{"compound": "amorphous InGaZnO4", "system": "In atom (bonded to 5 O; to 6 O without the defect; 2.32 Å from the defect) at an O vacancy (charge +2; the missing O was bonded to 2 In and 2 Ga; nearest metals Ga at 2.2 Å, In at 2.3 Å, Ga at 2.3 Å, In at 2.7 Å and Zn at 3.0 Å)", "method": "HSE06 on r²SCAN geometries", "remark": "such values missed their lab check, which had only other elements; a learned potential made the glass; includes a lasting rearrangement of the glass", "¹¹⁵In quadrupole coupling C_Q (eQV_zz/h) [MHz]": -434}
{"compound": "cobalt", "space_group": "P6_3/mmc, #194", "system": "(0001) cleavage through a layer of substitutional Ge on Co sites, 4.78 Ge per nm² or 1 per 4 primitive cells of the plane, neutral cell, cut between atomic planes 1.98 Å apart", "method": "r²SCAN on rescaled PBEsol geometries", "remark": "not checked against measurements", "change in work of separation per Ge solute atom vs. the undoped crystal, without surface relaxation [eV]": -1.19, "maximum traction under rigid separation (estimated at the PBEsol peak-traction opening) [GPa]": 27.9, "relative change in peak traction with respect to the pure crystal, estimated at the PBEsol peak opening [%]": -19.6}
{"compound": "HZO", "space_group": "P-1, #2", "system": "C atom occupying a Hf lattice site, an ordered alloy", "method": "DD-RSH-CAM", "remark": "this charge state isn't settled", "shortest C–O bond length, q = +4 [Å]": 1.25, "off-center displacement of C (charge state +4) [Å]": 1.28, "shortest C–O bond length, q = +3 [Å]": 1.26, "off-center displacement of C (charge state +3) [Å]": 1.38, "shortest C–O bond length, q = +1 [Å]": 1.26, "off-center displacement of C (charge state +1) [Å]": 1.34}
{"compound": "one HF molecule on free-standing monolayer h-BN with a triangular nine-atom hole (six B and three N) whose 9 rim atoms each carry one H", "system": "at the transition state for passing through", "method": "r²SCAN+rVV10", "remark": "a lower path may be missing; within the noise", "adsorbate harmonic frequency with the sheet frozen (4th highest mode) [cm-1]": 49, "adsorbate harmonic frequency with the sheet frozen (5th highest mode) [cm-1]": 32}
{"compound": "ethylcyclopentadienyl adsorbates on ruthenium (10-11)", "system": "1.59 nm² cell", "method": "RPBE//rev-vdW-DF2", "remark": "not checked against measurements", "average formation energy per adsorbed species at 0.6 per square nanometre, relative to CH4 and H2 in the gas phase [eV]": 6.93, "average formation energy per adsorbed species at 1.3 per square nanometre, relative to CH4 and H2 in the gas phase [eV]": 7.05, "average formation energy per adsorbed species at 1.9 per square nanometre, relative to CH4 and H2 in the gas phase [eV]": 7.21, "average formation energy per adsorbed species at 2.5 per square nanometre, relative to CH4 and H2 in the gas phase [eV]": 7.22, "average formation energy per adsorbed species at 3.2 per square nanometre, relative to CH4 and H2 in the gas phase [eV]": 7.89, "average formation energy per adsorbed species at 3.8 per square nanometre, relative to CH4 and H2 in the gas phase [eV]": 8.20}
{"compound": "aqueous cleavage of the Si-C bond of Si(OH)3-CH=CH2 (a cluster model of a low-k film, as made or after a plasma) by HF", "system": "3 further explicit waters, etchant at 1 mol/L, associative path", "method": "DLPNO-CCSD(T)/CBS//B3LYP-D4 plus ωB97M-V/SMD solvation", "remark": "this method missed its lab check", "Gibbs free energy of association of the separated reactants into the reactant complex at 25 °C [kJ/mol]": 24.7, "free energy of TS1 (Si–F formation with H transfer) relative to the isolated reactants at 25 °C [kJ/mol]": 68.3, "G(adduct intermediate) − G(separated reactants) at 25 °C [kJ/mol]": 64.4, "Gibbs free energy of TS2 (Si–C bond cleavage with H transfer) relative to the separated reactants at 25 °C [kJ/mol]": 143.9, "ΔG(separated reactants → product complex) at 25 °C [kJ/mol]": -101.5}
{"compound": "molybdenum disilicide", "space_group": "I4/mmm, #139", "system": "Al atom occupying a Mo lattice site, rich limits set by the pure elements or spontaneous vacancies, ignoring other compounds", "method": "RPBE on r²SCAN geometries", "remark": "not checked against measurements; may not be converged with the cell's size", "defect formation energy of dissolved Al, Mo-rich chemical potentials, bulk Al reference [eV]": 3.44, "defect formation energy of dissolved Al, Si-rich chemical potentials, bulk Al reference [eV]": 2.06}
{"compound": "amorphous InGaZnO_x (In/Ga/Zn molar ratio 3/1/2)", "system": "O atom (bonded to 3 In and 1 Zn; 2.71 Å from the defect) at an O vacancy holding one H (charge +1; as H on metal; the missing O was bonded to 3 In; nearest metals In at 2.0 Å, In at 2.3 Å, In at 2.5 Å, Zn at 3.6 Å and In at 3.7 Å)", "method": "LAK on r²SCAN geometries", "remark": "such values missed their lab check; a learned potential made the glass", "¹⁷O NMR quadrupolar coupling parameter C_Q [MHz]": -1.85}
{"compound": "β-silicon nitride", "system": "P atom occupying a Si lattice site, charge -1, atom: N with 2 Si at 1.62 Å, 1.8 Å from the defect", "method": "HSE06 ΔSCF on r²SCAN geometries", "remark": "such values missed their lab check", "nitrogen 1s core-electron binding energy minus its value at the same site in the defect-free lattice [eV]": -3.12, "ΔE_B(N 1s) relative to the perfect-crystal N site average [eV]": -3.42}
{"compound": "benzaldehyde adsorbed on amorphous HfO2 with 6.7 OH per nm²", "system": "coverage 0.84 per nm², intact", "method": "r²SCAN+rVV10", "remark": "not checked against measurements; one small patch, and a learned potential made the glass", "E_slab+ads − E_slab − E_ads,free [eV]": -1.41}
{"compound": "HfO2 on SiO2 (both amorphous)", "system": "O atom (bonded to 2 Si at 1.57 Å with an angle of 174°; 6.0 Å into the amorphous SiO2 from the interface) in a stack", "method": "r²SCAN ΔSCF on HSE06 geometries", "remark": "atoms' shifts narrowly missed their lab check; one small model of the interface; includes this model's interface dipole", "O 1s XPS peak shift towards higher binding energy from the average position inside the amorphous HfO2 [eV]": 1.67}
{"compound": "amorphous InGaZnO_x (In/Ga/Zn molar ratio 4/1/1)", "system": "In atom (bonded to 4 O; to 6 O without the defect; 2.55 Å from the defect) at an O vacancy holding one H (charge -1; as H on metal; the missing O was bonded to 3 In and 1 Ga; nearest metals In at 1.6 Å, In at 1.7 Å, In at 2.5 Å, In at 3.3 Å and In at 3.4 Å)", "method": "LAK on r²SCAN geometries", "remark": "such values missed their lab check, which had only other elements; a learned potential made the glass; it may ionize in a larger cell; metals trap two of the electrons, and in HSE06 such forms are almost never as stable as charge +1", "¹¹⁵In quadrupole coupling C_Q (eQV_zz/h) [MHz]": 221}